DFT results

According to DFT (PBEsol), orthorhombic ordered Hg0.5Cd0.5Se0.5Te0.5 (space group Pmm2, No. 25) has a bulk elastic modulus of 46 GPa. According to r²SCAN+D3(BJ), tetragonal ordered AlSb0.25As0.75 (space group I-42m, No. 121) (remark: doubtful) has a me* of 0.25 m_0.